{"compound": "N on O's site in amorphous In-Zn oxide (In:Zn = 2:1)", "system": "at an O site originally bonded to In at 2.11 Å, In at 2.14 Å, In at 2.16 Å, Zn at 2.39 Å, Fermi level at the conduction band minimum, against ½N2 and ½O2", "method": "HSE06 (relaxed in HSE06)", "remark": "a learned potential made the glass; not checked against measurements, and a related check on crystals missed; one site in one model", "formation energy (charge +1) [eV]": 5.07, "formation energy (charge 0) [eV]": 4.84, "formation energy (charge -1) [eV]": 4.93}
{"compound": "5-atom Rh cluster on TiN(111), with a full layer of O in the places of the next N, and H on one O in three", "system": "lowest-lying isomer found, unreacted with the support", "method": "PBEsol", "remark": "the same calculation in r2SCAN+rVV10 missed its lab check; a larger cell may hold a lower, longer shape; rests on an intact structure that is metastable against reacting with the surface; a cluster reacted with the surface in this method; its magnetic state differs between methods; an idealized termination; the flat form isn't level", "binding energy per atom against isolated adatoms (positive if bound) [eV]": 1.45, "energy to detach one atom as an isolated adatom [eV]": 2.39, "energy per atom relative to the bulk metal [eV]": 2.72, "binding energy per atom against free atoms (positive if bound) [eV]": 3.96, "energy to split into adsorbed clusters of 3 and 2 atoms [eV]": 4.02}
{"compound": "clean Si(001)-(2×1) with one C atom in the nearest equivalent top-layer site not bonded to the reaction site", "system": "reaction SiH2Cl2(g) → SiHCl2* + H* (dissociative adsorption) at the two atoms of one dimer (bare Si and bare Si), 2.36 nm² surface cell", "method": "r2SCAN+rVV10", "zero-point correction to the activation barrier (from the adsorbed state) [eV]": -0.02, "zero-point correction to the transition-state energy (relative to the separated reactants) [eV]": -0.01, "zero-point correction to the adsorption energy before reaction [eV]": 0.01, "zero-point correction to the reaction energy (from the separated reactants to the product) [eV]": 0.02}
{"compound": "cyclic adsorbate cyclo[C(CHCH₂)CHCHCHCHCH] on a Mo(110) slab", "method": "detailed balance with unit sticking on rev-vdW-DF2", "remark": "this method missed its lab check on binding energies", "log10 of the desorption rate constant in s⁻¹ (200 °C)": -23.9, "log10 of the desorption rate constant in s⁻¹ (300 °C)": -16.3, "log10 of the desorption rate constant in s⁻¹ (400 °C)": -10.9}